PbLaLuS4 in Pnma by DFT (PBEsol) => ΔE_f -1.7 eV atom⁻¹
VFeGe in F-43m by r2SCAN meta-GGA => atomic volume 15 A^3/atom